Computed values

Crystal  Space group  Case  Theory  ΔE_sub [eV]
Cd4HgSeTe4  I-4  As substituting for Te, 1 in 12  DFT-PBEsol  1.3